First-principles data

Within r2SCAN+SOC, tetragonal Sn₄AuPt (P4/mmm, #123) is found to have a density of states within about 0.2 eV of the Fermi energy of 0.397 states/eV per atom.
tetragonal MgCd₄SeTe₄ (I-4m2, #119) was studied in DFT (PBEsol) (remark: without LO-TO splitting), where its highest phonon wavenumber at q = 0 (without LO–TO splitting) equals 272 1/cm.
Within HSE06 hybrid DFT, MgMoAu2 (P4/mmm) is found to have a computed Eg of 0.0 eV.
Within DFT (PBEsol), cubic AlPdCuZr (F-43m, #216) is found to have a lowest zone-center optical phonon frequency (negative if imaginary) of 106.7 1/cm, an e-ph coupling constant of 0.566 and an electron mean free path at 300 K of 4.153 nm.
monoclinic ZnAg₂GeS₃Te (Cm, #8) was studied in WC, where its average volume per atom equals 23 Å3/atom.
tetragonal ZnPdLaGe₂ (I-4m2, #119) (-2% biaxial strain parallel to (110)) was studied in HSE06 hybrid DFT (remark: without LO-TO splitting), where its highest phonon wavenumber at q = 0 (without LO–TO splitting) equals 247 1/cm.
Within DFT-LDA, hexagonal H (hydrogen) (P6₃/mmc, #194) (under 4 GPa) is found to have an average volume per atom of 5 Å3/atom.
Within HSE06 hybrid DFT, trigonal Pd₂HfP₂ (P-3m1, #164) is found to have a density of states within about 0.2 eV of the Fermi energy of 0.371 states/eV per atom, a Hill-averaged shear modulus GH of 51.11 GPa, a Young's modulus (Voigt–Reuss–Hill average) of 138.7 GPa, an elastic tensor component C11 of 248.1 GPa, an elastic tensor component C12 of 133.0 GPa and an elastic tensor component C13 of 116.3 GPa.